First-principles data

surface step Ru(C2H5)* + H* → Ru* + C2H6* on a Ru(10-15) surface / harmonic transition-state theory on r²SCAN+rVV10//rev-vdW-DF2 (remark: the same calculation in rev-vdW-DF2 missed its lab check on barriers) / log10 of the forward rate constant in s⁻¹ (200 °C, per site at unit coverages): -1.6 / log10 of the forward rate constant in s⁻¹ (300 °C, per site at unit coverages): 1.1 / log10 of the forward rate constant in s⁻¹ (400 °C, per site at unit coverages): 3.0 / log10 of the backward rate constant in s⁻¹ (300 °C, per site at unit coverages): 6.6
aqueous-phase scission of the Si-O linkage by H3PO4 in the Si(OSiH3)2(CH3)-OSiH3 cluster representing a low-κ SiCOH dielectric, 3 further explicit waters, etchant at 1 mol/L, associative path / PBE0-D3(BJ)/SMD//B3LYP-D4 (remark: this method missed its lab check) / Gibbs energy of the reactant complex relative to the separated reactants (25 °C): 24.0 kJ/mol / Gibbs energy of the intermediate relative to the separated reactants (adduct, 25 °C): 87.6 kJ/mol / Gibbs energy of the second transition state relative to the separated reactants (Si-O breaks and H transfer, 25 °C): 87.5 kJ/mol / Gibbs energy of the product complex relative to the separated reactants (25 °C): 17.3 kJ/mol